First-principles data

When TiTaN [P3m1, #156] is calculated with r2SCAN, the logarithmic mean energy of the phonons that couple in r2SCAN is 26.0 meV and the product of λ and the phonons' mean square energy in r2SCAN is 318 meV².

We ran r2SCAN on NiPd2Sn4 [C2/m, #12] and found that its logarithmic mean energy of the phonons that couple in r2SCAN is 10.8 meV and its product of λ and the phonons' mean square energy is 60 meV².

When ZrRuCu [Cmcm, #63] is calculated with r2SCAN, the logarithmic mean energy of the phonons that couple in r2SCAN is 13.0 meV, the London penetration depth without defects in r2SCAN is 53 nm, the coherence length without defects in r2SCAN is 293 nm, the spread of the superconducting gap over the Fermi surface in r2SCAN is 62 %, the product of λ and the phonons' mean square energy in r2SCAN is 124 meV² and the depairing current density without defects is 12.1 MA/cm².

We ran r2SCAN on Nb3Te2 [I4/mmm, #139] and found that its logarithmic mean energy of the phonons that couple in r2SCAN is 14.1 meV, its London penetration depth without defects in r2SCAN is 59 nm, its coherence length without defects in r2SCAN is 384 nm, its spread of the superconducting gap over the Fermi surface in r2SCAN is 80 % and its product of λ and the phonons' mean square energy in r2SCAN is 152 meV².